Computed values

- Cu4 Ru4 V1 (No. 139): HSE03 density of states within about 0.4 eV of the Fermi level 0.679 states/eV per atom